formula & case & theory & remark & net Bader charge of the N normalized to interface area [e/nm²] \\
\hline
C54 TiSi2(001) / 7.7 N atoms per nm² / bcc Mo(110) junction & bottom layer first, surface-cell ratio 4:11, at most 2% strain, each crystal's close-packed direction rotated by 13° relative to that of the one below, lattice parameters ordered a < b < c & DFT (r2SCAN) & an idealized interface; a lower structure may exist & -11.4 \\
BCC W(110)/FCC Cu(111) contact with 7 × 10¹⁴ atoms/cm² of interfacial nitrogen & stack order bottom → top, 14:18 coincidence-lattice match, strained by at most 1.3%, twist angle 6° between consecutive crystals' close-packed rows & DFT (r2SCAN) & an idealized interface; a lower structure may exist & -9.8 \\
the hcp Ru(0001) / 7.3 N atoms per nm² / CsCl-type NiAl(110) junction & listed from the bottom up, matched at 13:7 surface cells, strained by up to 1.1%, close-packed rows parallel & DFT (r2SCAN) & an idealized interface; a lower structure may exist & -13.4 \\
bcc Mo(110) / 7.5 N atoms per nm² / CsCl-type NiAl(110) junction & stack order bottom → top, 9:6 coincidence-lattice match, strained by at most 2.5%, twist angle 16° between consecutive crystals' close-packed rows & DFT (r2SCAN) & an idealized interface; a lower structure may exist & -11.4 \\
Si-terminated fluorite CoSi$_{2}$(111)/N/Si-terminated fluorite CoSi$_{2}$(111) junction with 3.3 N atoms/nm² & lower layer first, close-packed directions parallel, aligned electrodes & DFT (r2SCAN) & an idealized interface; a lower structure may exist & -7.5 \\
metal-to-metal interface of fcc Rh(001) with an interfacial N dose of 6.9 × 10¹⁴ at/cm² & written bottom/top, parallel close-packed rows & DFT (r2SCAN) & an idealized interface & -5.5 \\
BCC Mo(110)/FCC Cu(111) contact with 7.8 × 10¹⁴ atoms/cm² of interfacial nitrogen & stack order bottom → top, 11:14 coincidence-lattice match, strained by at most 1.7%, twist angle 4° between consecutive crystals' close-packed rows & DFT (r2SCAN) & an idealized interface & -11.3 \\